[r2SCAN, calibrated] SnCo8 (No. 139), element: Sn: isomer shift of ¹¹⁹Sn = 1.39 mm/s
[r2SCAN+rVV10, calibrated] Sn3InSb (No. 12), element: Sn: isomer shift of ¹¹⁹Sn = 2.02 mm/s